{"formula": "CuS₂Y", "sg": "Pnma, No. 62", "case": "Y self-interstitial (Yᵢ), growth conditions giving the lowest defect formation energy", "xc": "r2SCAN with HSE06 band edges", "E_form (E_F at midgap) [eV]": 3.34}